Crystal; Space group; System; Theory; r²SCAN ΔE_ads(O) [eV]
(105)-oriented Co2 Ir1 Pt2 surface; I4/mmm; slab: large; DFT-r2SCAN; -0.16
(001)-oriented Co3 Ni2 Pt1 surface; C2; slab: large; DFT-r2SCAN; 0.76